Computed values

Au8AgZn6, (0001) film, about 11 Å thick (on the ordered crystal's own axes), with Pd for the outermost Au by PBEsol -> mean distance to the closest neighbouring atom 2.547 Å, thickness between the outermost atoms 8.255 Å, substituent–host nearest-neighbor distance in the film 2.462 Å
Zr3RuZn2 (10-10) [P-3m1, no. 164], t_film = 4.0 Å by r2SCAN -> mean distance to the closest neighbouring atom 2.769 Å, slab thickness between the outermost nuclei 2.576 Å, minimum atomic pair distance r_min 2.754 Å